Calculated properties

SmZnSn (0001) surface (P6_3/mmc), top layer half a plane of Sm, then Sn; DFT (r2SCAN); outward displacement of the outermost Sm atoms relative to the slab centre: -0.44 Å